Computed values

formula & case & theory & remark & closest S–Mo contact distance to the surface [angstrom] & max. S-Mo bond length (adsorbate-substrate) [angstrom] & Δz above the uppermost heavy atom of the adsorbate-free surface [angstrom] \\
\hline
bare Mo(110) slab & S atom (bonded to 4 Mo of the surface) of reacted SO2 (split into 2 × O (on Mo) and S (on Mo)), surface coverage 0.89 nm⁻² & r2SCAN+rVV10 & other products may be lower & 2.38 & 2.82 & 1.7 \\